## Al2InAs2Sb (P3m1)
PBEsol+D3(BJ) results
theoretical HOMO-LUMO gap: 0.000 eV

## silver nitrite (Imm2), neutral oxygen vacancy, periodic cell with 32 atoms
HSE06@PBE results
theoretical HOMO-LUMO gap: 1.295 eV
net spin magnetisation per cell: 2.001 Bohr magnetons
largest single-site spin moment (m_max): 0.378 Bohr magnetons